Computed values

amorphous InGaZnO4 generated with a cooling rate of 270 K/ps, In atom (with a share of the trapped electrons; neighbours O at 2.05, 2.19, 2.25 and 2.27 Å; nearest metal Zn at 2.93 Å; 1.76 Å from the defect) at an O vacancy (charge 0; the missing O was bonded to 2 In and 1 Zn; nearest metals Zn at 1.7 Å, In at 1.8 Å, In at 2.3 Å, Ga at 3.2 Å and Ga at 3.2 Å) by HSE06 ΔSCF on r²SCAN geometries (remark: not checked against measurements; a learned potential made the glass) → indium 3d core-level binding energy minus its mean value in the film without defects -0.88 eV